Computed values

Ag2 Al3 Lu3 Rh1 (No. 189) by r2SCAN → ΔEf -0.6 eV atom⁻¹
K2CdSiS4 (C222) by HSEsol → ΔEf -1.1 eV atom⁻¹
Bi3 Li5 Sr1 Yb1 (No. 107) by r2SCAN+rVV10 → ΔEf -0.8 eV atom⁻¹
Cs1 Pb2 (No. 194) by r2SCAN → ΔEf -0.2 eV atom⁻¹
B1 O4 Ta1 (No. 125) by r2SCAN → ΔEf -2.6 eV atom⁻¹
ZrNi3H4 (Pmn21) by r2SCAN → ΔEf -0.3 eV atom⁻¹
Hf3 O7 Yb1 (No. 63) by r2SCANh → ΔEf -3.7 eV atom⁻¹
hexagonal BaVS3 (No. 194) by PBE → ΔEf -1.4 eV atom⁻¹
Ca1 Fe2 S4 (No. 97) by r2SCAN → ΔEf -1.0 eV atom⁻¹
CoPtF6 (R-3) by PBE → ΔEf -1.5 eV atom⁻¹
Gd2 O2 S3 Th1 (No. 107) by r2SCAN → ΔEf -3.1 eV atom⁻¹
F6 Mn1 Rb2 V1 (No. 225) by r2SCAN+U → ΔEf -3.1 eV atom⁻¹
Cu3 K1 Pt2 (No. 191) by r2SCAN → ΔEf 0.0 eV atom⁻¹
Cs2PdF4 (I4/mmm) by r2SCAN+rVV10 → ΔEf -2.4 eV atom⁻¹
Li1 N2 Nb1 (No. 166) by r2SCAN+rVV10 → ΔEf -1.1 eV atom⁻¹
Ba3 Fe1 O7 Os1 (No. 107) by r2SCAN+U → ΔEf -2.4 eV atom⁻¹